Calculated properties

DFT-r2SCAN run on GaScN2 (space group P2/m, #10), -2.4% (100) biaxial strain finished: calculated Eg = 1.73 eV
DFT-r2SCAN run on Z-phase CrTaN, +1% (100) biaxial strain finished: calculated Eg = 0.00 eV
SevenNet-0 (machine-learned potential) run on MgZrCuAg (space group F-43m) finished: lowest optical-branch frequency at the BZ center (negative for an imaginary mode) = 94.91 cm^-1
Hartree-Fock run on Sr2Ag2AsPO8 (space group Amm2) finished: speed of sound (shear waves, polycrystal) = 2.586 km s⁻¹, elastic Debye temperature θD = 345.5 K
DFT-HSE06 run on CaAg2Sn3 (space group P6/mmm), on the lattice of BaAg2Sn3 finished: calculated Eg = 0.00 eV
HISS run on PdPt5Ag2 (space group Immm), -1.6% uniaxial strain along [001] finished: mean density of states in a window of roughly ±0.2 eV centred on EF = 0.611 states/eV per atom, elastic strain energy = 1.877 meV per atom, uniaxial tensile stress (negative in compression) = -2.183 GPa
MACE-MPA-0 (machine-learned potential) run on W3V (space group P4/mmm, #123) finished: elastic constant C44 = 101.0 GPa, Poisson's ratio (Voigt–Reuss–Hill average) = 0.341, longitudinal wave velocity of the polycrystalline aggregate = 5.575 km s⁻¹, speed of sound (shear waves, polycrystal) = 2.739 km s⁻¹, elastic Debye temperature θD = 367.1 K
DFT-PBEsol run on Pb3Sn2S2Se3 (space group R3m), -1.5% biaxial strain in the (11-20) plane finished: atomic volume = 26.0 Å³ per atom
DFT-r2SCAN run on CdTa3 (space group Cmmm, #65) finished: density = 14.66 g cm⁻³, mean nearest-neighbour (NN) spacing = 2.845 Å, cell length a = 3.395 Å, b = 4.567 Å, c-axis length = 9.570 Å, mean Cd-site bond distance (CN = 14) = 3.121 Å
PBEsol+SOC run on Sr2RuZnO6 (space group C2/m) finished: total magnetic moment per atom = 0.20 Bohr magnetons per atom
DFT-PBEsol run on CaBa4Te5 (space group I4/mmm, #139), +2.4% (110) biaxial strain, out-of-plane dimension fixed finished: lowest optical-branch frequency at the BZ center (negative for an imaginary mode) = 21.54 cm^-1
GFN1-xTB (tight binding) run on SiSn (space group P-6m2), +2% biaxial strain in the (0001) plane finished: elastic strain energy = 6.125 meV per atom, average in-plane normal stress (+ tensile, − compressive) = 2.017 GPa
DFT-r2SCAN run on ZrAuCu (space group P-6m2) finished: (ρλ)_ab = 13.92 10⁻¹⁶ Ω m², product of resistivity and electron mean free path along the c direction = 8.520 10⁻¹⁶ Ω m²
optB88-vdW run on Sr4Te3 (space group R-3m, #166) finished: atomic volume = 40.6 Å³ per atom
CAM-B3LYP run on InAlLa2O6 (space group R-3, #148) finished: lowest optical-branch frequency at the BZ center (negative for an imaginary mode) = 49.52 cm^-1
DFT-PBEsol run on MgTeO4 (space group I-4, #82) finished: average electron effective mass = 0.77 m0
HISS run on Al3NiPtRh (space group P3m1, #156), -4.5% (0001) biaxial strain, out-of-plane dimension fixed finished: calculated Eg = 0.00 eV
DFT-r2SCAN run on Ga3In5As8 (space group R3m, #160) finished: density = 5.447 g cm⁻³, mean nearest-neighbour (NN) spacing = 2.541 Å, cell length a = 4.204 Å, c-axis length = 82.62 Å, mean As-site bond distance (CN = 4) = 2.578 Å
PET-OMat-S (machine-learned potential) run on CuPdMg4 (space group I422, #97) finished: lowest optical-branch frequency at the BZ center (negative for an imaginary mode) = 118.7 cm^-1
DFT (LDA) run on Cs2MgSiTe4 (space group I-42m) (remark: doubtful: it includes the strain energy of another functional's geometry) finished: heat of formation = -0.72 eV atom⁻¹
DFT-PBEsol run on PtNi3Ti (space group Cm, #8) finished: heat of formation = -0.44 eV atom⁻¹
PET-OMAD-S (machine-learned potential) run on Rb2YGaBr6 (space group R-3) finished: lowest optical-branch frequency at the BZ center (negative for an imaginary mode) = 12.90 cm^-1
r²SCAN+rVV10 run on CoFeNbSi (space group F-43m, #216) finished: calculated Eg = 0.00 eV
MS-B86bl run on Zn4Cd2SeS5 (space group P1, #1) (remark: doubtful: it includes the strain energy of another functional's geometry) finished: energy relative to the composition-weighted average of CdZn2Se3 and CdZn2S3 in their Cc forms = 3.543 meV per atom
PET-MAD-S 1.6 (machine-learned potential) run on RbKTl2BrCl3 (space group Pm) finished: speed of sound (shear waves, polycrystal) = 1.325 km s⁻¹, elastic Debye temperature θD = 135.4 K
DFT-r2SCAN run on SrCO3 (space group R3m, #160), uniaxial [1-100] strain of +1% finished: lowest optical-branch frequency at the BZ center (negative for an imaginary mode) = 137.8 cm^-1, mean electronic dielectric constant ε∞ = 2.716, static refractive index n(0) averaged over directions = 1.648 [measured: unstrained SrCO3 (Pnma): refractive index = 1.61 (at 589 nm)]
PET-OMat-S (machine-learned potential) run on Ti2NbSn (space group Fm-3m) finished: longitudinal wave velocity of the polycrystalline aggregate = 5.105 km s⁻¹, speed of sound (shear waves, polycrystal) = 2.379 km s⁻¹, elastic Debye temperature θD = 304.3 K
DFT-PBEsol run on LiLuSiCO6 (space group R3) finished: frequency of the highest optical mode at Γ in the computed cell = 1370 cm^-1
DFT-PBEsol run on ZnLa2Ca (space group P4/mmm, #123) finished: lowest optical-branch frequency at the BZ center (negative for an imaginary mode) = 74.90 cm^-1, ab-plane electron-phonon resistivity at 300 K = 78.72 uOhm cm, ρph(300 K) along c = 68.58 uOhm cm, λ = 0.580, electron MFP at 300 K = 2.765 nm
DFT-r2SCAN run on Cd4Ba2P2SbAs (space group I4mm, #107), at the lattice parameters of Ba2Ca4P2SbAs finished: mean nearest-neighbour (NN) spacing = 2.926 Å, mean Cd-site bond distance (CN = 2) = 2.733 Å
HSEsol run on Ta3W6NbMo2 (space group Immm) finished: mean density of states in a window of roughly ±0.4 eV centred on EF = 0.399 states/eV per atom, energy relative to the composition-weighted average of TaW2Mo and TaW2Nb in their Immm forms = -5.767 meV per atom
TASK run on Pb5SeTe4 (space group C2/m, #12) (remark: doubtful) finished: hole conductivity effective mass (directional harmonic mean) = 0.161 m0